Calculated properties

Crystal  Symmetry  Case  Theory  Result  measured
CsHoCoSe3  Cmcm  -  r²SCAN+rVV10  theoretical density 5.66 g/cm3; signed distance to the hull of all other phases (positive above) -16 meV atom⁻¹  -
B1 H1 O1  Pmmn  (012) slab  r²SCAN+rVV10  surface energy γ 0.16 J m-2  -
Cu1 Se1  P6_3/mmc  -  HSE06+D3  total magnetic moment per atom 0.00 μ_B/atom  -
GdScN2  R-3m  -  Meep, on r²SCAN  wire-grid polarizer extinction ratio at 193 nm 33.9 dB; wire grid polarizer transmission (193 nm) 25 %  -
ordered Ga0.5Al0.5Ge0.5Si0.5As  P3m1  -  DFT-r2SCAN  volume 22.3 A^3/atom  -
Ti5Ge3  P63/mcm  -  DFT-r2SCAN  theoretical density 5.92 g/cm3; signed distance to the hull of all other phases (positive above) -44 meV atom⁻¹; cohesive energy of the solid 5.13 eV atom⁻¹; density of states at the Fermi level 0.55 per eV per atom  -
Ag1 Cu1 Ga1 S4 Zn1  I-4  -  r²SCAN+rVV10, from the optical spectrum  conduction-electron plasma energy 2.34 eV  -
chalcopyrite Ga0.5Al0.5As  I-42d  -  HSEsol  calculated energy gap 1.97 eV  -
B3 Sc1 W1  Cmcm  -  DFT-r2SCAN  modulus of rigidity (G) 235 GPa; modulus of elasticity 543 GPa  -
Mo1 O4 Zn1  C2/m  -  DFT-HSE06  calculated minimum vertical gap between the valence and conduction bands 4.47 eV; bandgap calculated with spin–orbit coupling (SOC) 4.45 eV  Mo1 O4 Zn1 (wolframite, P2/c): band gap = 3.22 eV
Y2O3  Ia-3  temperature: 300  Boltzmann equation in PET-MAD, on a structure that the potential relaxed and DFT didn't  direction-averaged lattice thermal conductivity at 300 K from the phonon BTE with a machine-learning interatomic potential 12.32 W/(m·K); MLIP-BTE lattice thermal conductivity κ_L in the best-conducting direction at 300 K 12.32 W/(m·K); lowest directional lattice thermal conductivity at 300 K from the Boltzmann transport equation with a machine-learning interatomic potential 12.32 W/(m·K); max/min LTC anisotropy at 300 K (MLIP-BTE) 1.00; phonon ⟨Γ/ω⟩ at 300 K (MLIP, BTE) 1.36 %; off-diagonal fraction κ_OD/κ_L at 300 K (phonon Boltzmann transport, MLFF) 7.36 %  thermal conductivity = 13 W/(m K) (ceramic, 298 K, laser flash)
O2 Te1  P3_221  (10-10) slab  DFT-r2SCAN  surface energy γ 0.51 J m-2  -
Ta1 Zn3  Pm-3m  -  DFT-r2SCAN  volume 14.7 A^3/atom  -
Ba1 Mg1 P2 Zn1  P3m1  -  r²SCAN+rVV10  incompressibility 60 GPa  -
Li4 Mg1 Te3  R-3m  -  G0W0@r²SCAN (with r²SCAN's spin-orbit coupling added)  calculated minimum direct band gap (G0W0+SOC) 3.90 eV; calculated E_g,dir − E_g (G0W0+SOC) 0.44 eV  -
O6 Sn1 Ti2  Pbcn  (310) slab  DFT-r2SCAN  surface energy γ 1.24 J m-2  -
LiRhTiO4  Imma  -  HSE06 with spin-orbit coupling where it matters, at 300 K  hole density-of-states effective mass (HSE06) 1.87 m_0  -
Ba1 P2 Th1  R-3m  -  DFT-r2SCAN  modulus of rigidity (G) 41 GPa; modulus of elasticity 101 GPa  -
ordered Hf0.375Zr0.5Ti0.125O2  I-4m2  -  DFT-r2SCAN  total magnetic moment per atom 0.00 μ_B/atom  -
Ag3 Au3 Ta2 Te8  R3m  temperature: 300, bands: hse06, carriers: holes, doping: 19  phonons at Γ and the response to a field (r²SCAN+rVV10)  static relative permittivity supplied to AMSET 8.7; effective PO phonon energy ħω_PO 11 meV  -
B2 YRh  Pm-3m  spin-orbit: if heavy  DFT-r2SCAN  minimum over directions of the phonon-limited resistivity ρ at 300 K (r2SCAN, with SOC correction if any) 5.93 μΩ-cm; resistivity anisotropy ρ_max/ρ_min (r2SCAN, with any spin-orbit correction) 1.00; electron-phonon resistivity at 77 K in the Ziman approximation 1.14 μΩ-cm; d ln ρ_e-ph/dT at T = 300 K (r2SCAN, SOC-corrected where applicable) 0.350 % per K; τ_Drude (300 K, r2SCAN, SOC-corrected where applicable) 39.2 fs; bare plasma frequency from the r2SCAN functional, after any correction for spin-orbit effects 4.59 eV  -
O9 Sn3 W2  P2_1/c  -  TASK  calculated smallest vertical gap minus fundamental gap at the TASK level 0.02 eV  -
In1 Sb1 Ta6  Pm-3  (100) slab  DFT-r2SCAN  work function φ 4.19 eV  -
Ge4 Te5 Zn1  P3m1  (11-20) slab  DFT-r2SCAN  surface energy γ 0.31 J m-2  -